At the HISS level, the oxygen interstitial (O_i) in the vicinity of the SiO2–4H-SiC(11-20) interface (0.6 Å inward from interface 1 in amorphous SiO2, bonded to 2 Si at q = +2 and to 2 Si at q = -2, Fermi level at 4H-SiC VBM, chemical potentials from O2 molecules) (remark: one site in one model; its rebonding leaves an atom further out short of a bond; not converged with the cell's size; its depth differs with its charge; not checked against measurements) shows a defect formation energy in charge state -2 of 3.94 eV.

According to RPBE//rev-vdW-DF2, Al(CH3CH(CH2)CH3)2(iPr-amd) adsorbed on Al/Cu-terminated η2-CuAl(001) (axes b < c < a) (iPr-amd: N,N'-diisopropylacetamidinate) (remark: the same calculation in rev-vdW-DF2 missed its lab check; some starts fell apart, so it may be short-lived) has an E_ads (negative if bound) of 1.34 eV and a formation energy referenced to solid Al and gas-phase CH4, NH3 and H2 of 15.16 eV.

At the r2SCAN with a full core hole level, an O atom (neighbours Ga at 1.95 Å (which has 5 O), Zn at 1.99 Å (4 O), In at 2.13 Å (6 O); 3.48 Å from the defect) at an O vacancy (charge 0; the missing O was bonded to 1 In and 2 Ga; nearest metals In at 1.4 Å, Ga at 2.0 Å, Ga at 2.5 Å, Zn at 3.5 Å and Ga at 3.5 Å) in amorphous multicomponent oxide with In, Ga and Zn cations in a mole ratio of 2:3:1 (spectrum broadened by 1 eV, photon energies calibrated using the experimental ZnO peak) (remark: not checked against measurements; a learned potential made the glass) shows an O K-edge absorption intensity at the top of peak 1 of 2 (as a cross section) of 1.35 Mb and an absolute height of the 2nd of 2 peaks in the oxygen K-edge absorption spectrum of 0.52 Mb.

At the r2SCAN level, a Pt–Te defect pair (PtSi–TeSi) in diamond cubic Si (No. 227) (total spin moment of 0 μB in the +2 charge state and 1 μB in the +1 charge state) (remark: from an extrapolated curve; such barriers missed their lab check, and real ones can be far lower) shows an electron capture barrier E_b (classical, CCD, initial charge state q = +2) of 2.28 eV.

At the ωB97M-V//ωB97X-D3(BJ) level, gas-phase ligand exchange between MoOCl4 and GeH4 to form MoH(O)Cl3 and GeH3Cl (remark: not checked against measurements) shows a reaction enthalpy ΔH_r (298 K) of -25.5 kJ mol⁻¹, a reaction free energy ΔG at 100 °C and 1 bar of -37.6 kJ mol⁻¹, a reaction free energy ΔG at 200 °C and 1 bar of -40.9 kJ mol⁻¹, a reaction free energy ΔG at 300 °C and 1 bar of -44.3 kJ mol⁻¹ and a reaction free energy ΔG at 400 °C and 1 bar of -47.6 kJ mol⁻¹.

According to r2SCAN+rVV10, the reaction N (adatom) + As (top layer) → N (top layer) + As (adatom) (incorporation of an adatom) on clean InAs(110) (1.57 nm² cell) (remark: includes a rearrangement of the surface) has a q_Bader(N, top layer) of -1.44 e.

According to r2SCAN+rVV10, a Pca2_1 ZrO2 (100) slab in vacuum (4 cation layers) (polar axis along c, 2 H2O adsorbed on each surface per 26 Å² cell) (remark: not checked against measurements; the bare film is only metastable; sensitive to the arrangement of H) has a change in ionization potential relative to the bare film (from the bulk VBM, averaged over both surfaces) of -1.60 eV.

At the RPBE//rev-vdW-DF2 level, RhCl(CO)2 on Rh(111) with 11.9 preadsorbed Al atoms per nm² (slab area 1.01 × 10⁻¹⁴ cm² per cell) (remark: the same calculation in rev-vdW-DF2 missed its lab check on clean surfaces; a bond is so stretched that an adsorbate may be little more than its pieces; an adsorbed state may be short-lived; it may split as it lands; the search may have missed a lower arrangement of the layer) shows an E_ads (negative if bound) of -3.05 eV and an E_ads − E_ads(clean surface), positive if weaker of -1.13 eV.

According to DD-PBE0 on HSE06 geometries, an As–B defect pair (AsN–BGa) in wurtzite GaN (charge +1, spin 1/2, about Cs symmetry, nucleus: B with 3 N at 1.57 Å and 1 As at 2.22 Å, part of the defect, 2.22 Å from the atom with the most spin) has an isotropic hyperfine parameter a for ¹¹B of -15.8 MHz, a ¹¹B anisotropic hyperfine constant b (A∥ = a + 2b) of 5.15 MHz, a ¹¹B quadrupolar coupling constant C_Q of 2.34 MHz and an integrated spin magnetization in the atom's Voronoi volume of 0.073 electrons.

At the PBEsol ΔSCF on r2SCAN+rVV10 geometries level, a W atom (bonded to 6 F, and to N and Ta of the surface) of intact adsorbed WF6 on TaN(100) (cubic, clean, distorted) (areal coverage of 0.65 per square nanometer) (remark: not checked against measurements; the thin slab distorts; the surface is metastable, as it has a lower form; a lower magnetic state wasn't used; the slab is probably too thin, so it may be 0.4 eV off; a bond of the surface opens; less sure for a transition metal in a compound) shows a XPS chemical shift of W 4f7/2 vs. W bonded to 6 F in WF6(g) (adsorbate-free surface work function added) of -8.34 eV.

According to HSE06, Ge on Si's site next to Ge on Si's site in beta-Si3N4 (P63/m) (net spin 1 μB at charge -1 and 0 μB at charge -2, in a metastable form at charge -1) (remark: it has rearranged away from the named sites; one charge is never the lowest (negative U)) has a transition level ε(2−/1−) measured from the VBM of 3.20 eV and a transition level ε(2−/1−) measured down from the CBM of 2.57 eV.

At the LDA level, tetragonal (P42/nmc) ZrO2 with uncompensated vacancies on 3.12% of the O sites (clamped to the polar phase's (111) plane at 0% biaxial strain, in its own lowest orientation, Zr32O62 cell) (remark: the same calculation in r2SCAN+rVV10 missed its lab check) shows an energy referenced to the polar Pca21 film of 6.0 meV per formula unit.

According to HSE06 on r2SCAN geometries, a Ga atom (bonded to 4 O; 3.57 Å from the defect) at an O vacancy (charge +2; the missing O was bonded to 3 In; nearest metals In at 2.5 Å, In at 2.6 Å, In at 2.9 Å, Ga at 3.1 Å and In at 3.2 Å) in amorphous ternary oxide containing indium and gallium in a mole ratio of 3 to 1 (remark: such values missed their lab check; a learned potential made the glass; includes a lasting rearrangement of the glass) has a ⁷¹Ga quadrupole coupling constant (C_Q) of -22.2 MHz.

At the rev-vdW-DF2 level, the reaction Ru(acac)2(CO)2* → Ru(acac)2(CO)* + CO* on Al-terminated RuAl(100) precovered with 4.3 C2H5 per nm² (1.61 nm² cell, acac: acetylacetonate) (remark: this method missed its lab check on clean surfaces' barriers; it binds differently on the clean surface) shows a transition-state destabilization relative to the clean surface, both energies referenced to the gas (positive = less stable) of 2.78 eV.

At the r2SCAN on r2SCAN+rVV10 geometries level, the adsorbed product of the step O-Si(OEt)3* + H2O → O-Si(OH)(OEt)2* + EtOH (earlier: Si(OEt)4 binds at O-H and loses OEt as EtOH) on am-InGaZnO4 with a surface OH concentration of 6.9 per nm² (areal coverage of 0.86 per square nanometer) (remark: one small patch, and a learned potential made the glass; the surface is metastable, as it has a lower form; the product may have lower forms) shows a vacuum-level shift upon adsorption (vs. the adsorbate-free surface) of 0.42 eV.

At the DD-r2SCAN level, an Al–vacancy defect pair (AlSi–VO) in α-quartz SiO2 (net spin moment: 0 μB for charge +1, 1 μB for charge 0, metastable defect configuration for charge 0) (remark: one charge is never the lowest (negative U); such values missed their lab check) shows a vertical luminescence energy for conduction-band electron capture, initial defect charge +1 of 0.95 eV, a vertical photoionization energy for electron emission from charge state 0 of 4.87 eV, a vertical optical emission energy, defect to valence band, charge 0 before capture of 5.71 eV and a vertical photoionisation energy for hole release from charge state +1 of 9.63 eV.

At the optB88-vdW on rev-vdW-DF2 geometries level, an ordered monolayer of the thiol C11H25NS (R-SH → RS* + ½ H2, R = 11-aminoundecyl) on bare Ag(111) surface (1-molecule cell, 4.63 molecules/nm²) (remark: this kind of calculation missed its lab check; without the metal adatoms that real thiolates bind; such changes were mostly too negative; noisy by about 0.05 eV) shows an overlayer-induced change in work function ΔW of -1.06 eV.

At the LAK on r2SCAN geometries level, cubic BN (F-43m) with Ge on 3.12% of the N sites (2.7×10²¹ cm⁻³) (periodic array of neutral dopants, at the undoped r2SCAN lattice, site symmetry 3m, no spin-orbit coupling) (remark: not checked against measurements; another form is close in energy, and other methods may prefer it) shows a computed ⟨E_IB⟩ − E_V of the lowest minority-spin gap impurity band of 2.10 eV, a computed bottom of the lowest minority-spin impurity band in the gap, above the valence band edge of 1.86 eV, a computed top of the lowest minority-spin impurity band in the gap above the valence band edge of 2.37 eV, an occupation of the lowest in-gap minority-spin impurity band of 100 %, a Ge contribution to the lowest impurity band within the band gap, minority-spin channel of 35 % and a neighbor-atom character around Ge of the lowest in-gap impurity band in the minority-spin channel of 29 %.

At the r2SCAN+rVV10 with PBEsol's Born charges and ε∞ level, a rock-salt CaO supercell with 2 of its 16 Ca atoms replaced by Sr (one quasi-random cell, stress-free, space group Fmmm, pseudocubic axes a ≤ b ≤ c, single domain at 0 K and fixed strain) (remark: this method missed its lab check) shows an avg. static dielectric constant κ of 15.3, a static relative permittivity along the a axis of 15.2, a total (electronic + ionic) dielectric constant along b of 15.2 and a static dielectric constant along c of 15.4.

At the r2SCAN on HSE06 geometries level, N on P's site next to a vacancy of In in zinc-blende InP (F-43m) (charge -2, spin 1/2, about Cs symmetry, nucleus: P with 3 In at 2.52 to 2.53 Å, 3.99 Å from the atom with the most spin, mean of 2 alike) shows an integrated spin magnetization in the atom's Voronoi volume of 0.027 electrons.

According to HSE06 on r2SCAN geometries, a Zn atom (bonded to 4 O; 2.43 Å from the defect) at interstitial H (charge -1; as a hydroxyl; nearest metals Zn at 2.3 Å, Zn at 2.4 Å, Zn at 2.4 Å, In at 2.7 Å and Zn at 2.8 Å) in amorphous ternary oxide containing indium and zinc in a mole ratio of 1 to 3 (remark: such values missed their lab check; a learned potential made the glass; it may ionize in a larger cell; metals trap two of the electrons, and in HSE06 such forms are almost never as stable as charge +1; includes a lasting rearrangement of the glass) has a ⁶⁷Zn quadrupole coupling constant (C_Q) of -16.7 MHz.

At the HSE06 level, a Ge dangling bond (backed by three Ge) near the interface of SiO2 on Ge(001) (0.7 Å into the Ge from interface 1) (remark: one site in one model; one charge is only metastable; this method failed its lab check on Si and SiC) shows a defect level for the vertical transition from charge 0 to -1, measured from the germanium valence band edge of 0.37 eV, a lattice relaxation energy following the vertical 0 → -1 transition of 0.42 eV and a configuration-coordinate difference ΔQ between the 0 and -1 charge states of 4.5 amu^½ Å.

At the harmonic transition-state theory on optB88-vdW//rev-vdW-DF2 level, the elementary step SiH3CH3* → SiH2CH3* + H* on NiSi(111) (Ni/Si termination, CH3 precoverage 5.2 nm⁻²) (slab area 1.16 × 10⁻¹⁴ cm² per cell) (remark: the same calculation in rev-vdW-DF2 missed its lab check on clean surfaces' barriers; DFT didn't follow the whole path) shows a log10(k_f/s⁻¹) at 200 °C of 2.9, a log10(k_f/s⁻¹) at 300 °C of 4.1, a log10(k_f/s⁻¹) at 400 °C of 5.0 and a log₁₀(k_−1/s⁻¹), reverse step, per site with θ = 1 for each reacting adsorbate, T = 300 °C of 7.6.

According to LAK on r2SCAN geometries, an O atom (bonded to 3 In and 1 Ga at 1.92 to 2.37 Å) in amorphous multicomponent oxide with In, Ga and Zn cations in a mole ratio of 3:2:1 (pristine, quenched model 3) (remark: such values missed their lab check; a learned potential made the glass; the sign means little, as η is near 1) has a ¹⁷O quadrupolar coupling constant C_Q of -1.85 MHz.